DFT results

With TASK, we obtain for CsTaAs2 (space group I-42d) a direction-averaged hole mass mh (harmonic mean) of 0.213 mₑ.

Calculations on Be3Zn2SeTe4 (space group R3m) with r2SCANh yield a calculated Eg of 2.3 eV.

With DFT-PBEsol, we obtain for TiAu2 (space group P4/nmm) a bulk modulus K of 164 GPa.

Calculations on Bi2OS2 (space group P4/nmm) (+3% biaxial strain in the (110) plane, other dimensions held) with HSE06+D3 yield a frequency of the lowest Γ-point optical mode (negative values denote imaginary frequencies) of -119.0 1/cm.

With DFT-PBEsol, we obtain for Mo3Rh2Cu3 (space group P-4m2) a frequency of the lowest Γ-point optical mode (negative values denote imaginary frequencies) of 113.1 1/cm, an ab-plane electron-phonon resistivity at 300 K of 33.78 micro-ohm cm, a c-axis ρe-ph at 300 K of 39.68 micro-ohm cm, an EPC constant λ of 0.546 and an electron MFP at 300 K of 3.502 nm.

With DFT-PBEsol, we obtain for VNbAs2P2 (space group Cm) (on the lattice of TaNbAs2P2) a calculated Eg of 0.0 eV.

Calculations on Hf4Nb4AlIn (space group Cmmm) with mBEEF (remark: doubtful: it includes the strain energy of another functional's geometry) yield a formation energy per atom of -0.2 eV per atom.

With MACE-MPA-0 (machine-learned potential), we obtain for In3RhGa2 (space group Immm) (remark: without LO-TO splitting) a highest optical phonon frequency at Γ of 175 1/cm.

Calculations on ordered In0.8Al0.2N (space group I-4m2) with vdW-DF2 yield a volume per atom of 16 Å³/atom.

Calculations on ordered Mo0.75W0.25S3 (space group P4) with rVV10 yield a bulk modulus K of 36 GPa.

With DFT-PBEsol, we obtain for YSc5C4 (space group C2/m) a formation energy per atom of -0.4 eV per atom.

With DFT (LDA), we obtain for rhombohedral antimony (space group R-3m) (+1% biaxial strain in the (11-20) plane, other dimensions held) a calculated Eg of 0.0 eV. Experiment gives unstrained Sb (amorphous) a band gap of 0.1 eV.

With DFT-HSE06, we obtain for dimolybdenum nitride (Mo2N) (space group R-3m) (at 2 GPa) (remark: without LO-TO splitting) a highest optical phonon frequency at Γ of 671 1/cm.

Calculations on Lu2ScInGaN5 (space group Imm2) with DFT-HSE06 yield a volume per atom of 12 Å³/atom.

Calculations on Ga3AlAsSb3 (space group Pmm2) (+2.4% biaxial strain in the (100) plane) with SCAN0 (remark: doubtful) yield a calculated Eg of 1.1 eV.

With DFT-PBEsol, we obtain for CsYHgF6 (space group P312) (+1% uniaxial strain along [0001]) a frequency of the lowest Γ-point optical mode (negative values denote imaginary frequencies) of 50.82 1/cm, an orientationally averaged electronic relative permittivity εr,∞ of 2.198, a mean long-wavelength refractive index of 1.483 and a linear birefringence (e-ray index minus o-ray index) of -0.083.

With DFT (LDA), we obtain for Ge6S5Se (space group C2/m) (remark: doubtful: it includes the strain energy of another functional's geometry) a formation energy per atom of -0.3 eV per atom.

Calculations on Na2SnTeO6 (space group R3) with r2SCAN+D3(BJ) yield a conduction-band effective mass of 0.42 mₑ.

Calculations on Cd4STe3 (space group C2/m) with DFT (LDA) yield a DOS near EF (about ±0.2 eV) of 0.389 states/eV per atom.

Calculations on Hf6CNO (space group P312) (-4.5% uniaxial strain along [1-100]) with DFT-r2SCAN yield an average Poisson strain of 1.276 %.

Calculations on NaRuF6 (space group R-3) (+1% biaxial strain in the (0001) plane, other dimensions held) with DFT-r2SCAN yield a frequency of the lowest Γ-point optical mode (negative values denote imaginary frequencies) of 77.09 1/cm.

Calculations on CaRuAl2 (space group P4/mmm) (on the lattice of CaRuGa2) with WC yield a DOS near EF (about ±0.2 eV) of 0.368 states/eV per atom and an average Fermi velocity of 4.509 10⁵ m/s.

With vdW-DF2, we obtain for Mg3PBr3 (space group Pm) (remark: without LO-TO splitting) a highest optical phonon frequency at Γ of 410 1/cm.

With BLYP, we obtain for RuPtRhAl3 (space group Amm2) a DOS near EF (about ±0.2 eV) of 0.380 states/eV per atom.